First-principles data

Q: What does rev-vdW-DF2 give for Si-terminated CoSi2(111) slab with adsorbed cyclo[C(CH2CH3)(SiI3)CHCHCHCH]?
A: The zero-point energy change on adsorption is 0.01 eV, the net Bader charge on the adsorbate is 0.03 e, the work function change on adsorption (one adsorbate per 1.49 nm²) is -0.43 eV and the highest harmonic wavenumber of the adsorbate is 3137 cm-1.

Q: What does ωB97M-V/C-PCM//B3LYP-D4 with no outer waters give for the reaction of [BF2(OH)(H2O)] with HF in water to give [BF3(H2O)] and H2O (remark: not checked against measurements, and ωB97M-V/SMD's mean absolute error on binding constants is 8.1 log units)?
A: The log10 of the equilibrium constant at 25 °C is 4.7.

Q: What does r2SCAN with half a core hole give for an O atom (of a hydroxyl; neighbours In at 2.15 Å (which has 6 O), In at 2.24 Å (5 O), In at 2.36 Å (6 O); H at 1.065 Å; 1.06 Å from the defect) at interstitial H (charge +1; as a hydroxyl; nearest metals In at 2.6 Å, In at 2.6 Å, In at 2.7 Å, In at 2.8 Å and In at 2.8 Å) in amorphous indium-zinc oxide (1:1 In:Zn) (remark: such values missed their lab check; a learned potential made the glass; includes a lasting rearrangement of the glass)?
A: The shift of the onset of the O K-edge absorption (relative to the same atom without the defect) is 1.00 eV and the shift of the centroid of the O K-edge absorption (relative to the same atom without the defect) is 1.10 eV.

Q: What does r²SCAN give for the V_Sc–P complex in cubic Al3 Sc1 in Pm-3m, no. 221 (P coordinated by 8 Al and 1 Sc)?
A: The shortest P-Al distance is 2.38 Å, the shortest P-Sc distance is 3.01 Å and the distance of P from the nearest ideal Sc site (a vacated one) is 1.04 Å.

Q: What does B3LYP-D4/C-PCM give for the sixth transition state in the aqueous cleavage of the Si-N bond of Si(NH2)3-NHSiH3 (a cluster model of silicon nitride) by HF with H3O⁺ (3 further explicit waters, etchant at 1 mol/L, its parts already together, associative path; at this point: Si-N breaks)?
A: The Si-N distance (bond to the leaving group) is 2.707 Å and the magnitude of the imaginary frequency is 106 cm-1.

Task: estimate the PBEsol ΔSCF on r2SCAN+rVV10 geometries result for a surface Ge atom (bonded to Cl, 2 Ge and Si; 2.0 Å below the surface's top heavy atom) of Si0.5Ge0.5(100)-(2×1) with the dangling bond of every dimer atom saturated by one Cl (remark: one random arrangement of the alloy; a 3p hole stands in for the 3d one).
Answer: core-level Ge 3d5/2 binding energy (from the vacuum level, calibrated to one measured line) 35.46 eV and core-level Ge 3d5/2 binding-energy shift (relative to the substrate's own line) 0.50 eV

Q: What does harmonic transition-state theory on rev-vdW-DF2 give for the elementary step *Al(N(CH3)2) + *H → *Al + *HN(CH3)2 on the Al/Co termination of CoAl(110) (remark: this method missed its lab check on barriers; the saddle is only one stage's, and another may be higher; DFT didn't follow the whole path)?
A: The log10 of the forward rate constant in s⁻¹ (200 °C, per site at unit coverages) is -5.4, the log10 of the forward rate constant in s⁻¹ (300 °C, per site at unit coverages) is -2.3, the log10 of the forward rate constant in s⁻¹ (400 °C, per site at unit coverages) is -0.1 and the log10 of the backward rate constant in s⁻¹ (300 °C, per site at unit coverages) is 9.1.

Task: estimate the r2SCAN ΔSCF on r2SCAN+rVV10 geometries result for a Hf atom (in C6H18HfN3; bonded to 3 N, and to 3 O of the surface) of the adsorbed product of the step O-H* + Hf(NMe2)4 → O-Hf(NMe2)3* + HNMe2 on (0001)-oriented 4H-SiC with a single OH attached to every outermost silicon atom (coverage = 1.02/nm2) (remark: not checked against measurements; an idealized termination; the product may have lower forms; less sure for a transition metal in a compound).
Answer: core-level Hf 4f7/2 binding-energy shift (relative to Hf bonded to 4 N in gaseous Hf(NMe2)4) 0.18 eV, initial-state part of the Hf 4f7/2 shift (relative to Hf bonded to 4 N in gaseous Hf(NMe2)4) 1.13 eV and final-state (screening) part of the Hf 4f7/2 shift (relative to Hf bonded to 4 N in gaseous Hf(NMe2)4) -0.95 eV

Task: estimate the r²SCAN result for Zr on Hf's site next to a vacancy of O in monoclinic HfO2 in P21/c (on the O site with 3 Hf neighbours at a mean 2.08 Å, net spin 1 μB at charge +1 and 0 μB at charge 0, in a metastable form at charge 0) (remark: the host also self-traps holes; such barriers missed their lab check, and real ones can be far lower).
Answer: classical capture barrier from the configuration-coordinate curves (hole capture at charge 0) 1.54 eV and Marcus capture barrier (hole capture at charge 0) 1.58 eV

Task: estimate the PBEsol on rescaled r2SCAN geometries result for an unsupported 0.62-nm-thick nanosheet with (010) faces, made of orthorhombic Si2 Ti1 in Fddd, no. 70 (a < b < c setting, 9 atomic planes, Si-terminated top and bottom, as-cut spacing of 0.72 Å to the next Ti plane, 300 K, I ∥ [100]) (remark: not checked against measurements).
Answer: ballistic conductance per width 3.99 G₀/nm, ballistic conductance per cross-sectional area 0.503 ×10¹⁵ S/m², ratio to the bulk's ballistic conductance per area 0.748 and ratio to the bulk's conductivity (at the same constant relaxation time) 0.454

Task: estimate the ωB97M-V/C-PCM//B3LYP-D4 with no outer waters result for the reaction of [Hf(OH)4(H2O)2] with C2H5NO2 in water to give [Hf(C2H4NO2)(OH)3(H2O)2] and H2O (ligand, in any protonation state: acetohydroxamate) (remark: not checked against measurements, and ωB97M-V/SMD's mean absolute error on binding constants is 8.1 log units).
Answer: log10 of the equilibrium constant at 25 °C 6.0

Q: What does RPBE//rev-vdW-DF2 give for CH3CH2CH adsorbed on the Ru (0001) facet (remark: the same calculation in rev-vdW-DF2 missed its lab check)?
A: The formation energy (against CH4(g) and H2(g)) is 2.51 eV.